Simulation summary

Calculations on the exchange reaction Sn(CH3)Cl3(g) + Al(CH3)3(g) → Sn(CH3)2Cl2(g) + Al(CH3)2Cl(g) with PBE0-D3(BJ)//ωB97X-D3(BJ) (remark: not checked against measurements) yield a ΔHr(T = 298 K) of -82.6 kJ/mol.
Calculations on ligand exchange between IrCl3 and SiH3N(CH3)2 to give Ir(N(CH3)2)Cl2 and SiH3Cl in the gas phase with PBE0-D3(BJ)//ωB97X-D3(BJ) (remark: not checked against measurements; strong spin-orbit coupling is left out) yield a ΔHr(T = 298 K) of -105.2 kJ/mol.
With CCSD(T)//ωB97X-D3(BJ) (ωB97X-V for some structures), we obtain for the gas-phase oxidative addition of HBr to Ru(C6H6) to form RuH(C6H6)Br (remark: the same calculation in ωB97M-V missed its lab check on transition metals' reaction enthalpies) a ΔHr(T = 298 K) of -262.6 kJ/mol.
Calculations on the gas-phase formation of SnCl4 and CH4 from Sn(CH3)Cl3 and HCl by protonolysis with r2SCAN-D4//ωB97X-D3(BJ) yield a ΔHr(T = 298 K) of -72.8 kJ/mol.
With ωB97M-V//ωB97X-D3(BJ), we obtain for the gas-phase protolysis Ru(EtCp)(dmpd) + HCOOH → Ru(HCOO)(dmpd) + EtCpH (EtCpH: 1-ethylcyclopentadiene, dmpd: 2,4-dimethylpentadienyl) (remark: this method missed its lab check on transition metals' reaction enthalpies) a ΔHr(T = 298 K) of 153.7 kJ/mol, a Gibbs free energy of reaction at 100 °C and 1 bar of 141.6 kJ/mol, a Gibbs free energy of reaction at 200 °C and 1 bar of 138.5 kJ/mol, a Gibbs free energy of reaction at 300 °C and 1 bar of 135.3 kJ/mol and a Gibbs free energy of reaction at 400 °C and 1 bar of 132.3 kJ/mol.
Calculations on the gas-phase formation of HfH2F2 and HF from HfHF3 and H2 by protonolysis with CCSD(T)//ωB97X-D3(BJ) (remark: the same calculation in ωB97M-V missed its lab check on transition metals' reaction enthalpies) yield a ΔHr(T = 298 K) of 220.1 kJ/mol.
Calculations on the gas-phase insertion Ti(CH3)2Cp2 + SiCl2 → Ti(SiCl2CH3)(CH3)Cp2 with r2SCAN-D4//ωB97X-D3(BJ) (remark: the same calculation in ωB97M-V missed its lab check on transition metals' reaction enthalpies) yield a ΔHr(T = 298 K) of -242.5 kJ/mol.
Calculations on the gas-phase formation of AlH2F and HF from AlHF2 and H2 by protonolysis with CCSD(T)//ωB97X-D3(BJ) yield a ΔHr(T = 298 K) of 176.1 kJ/mol.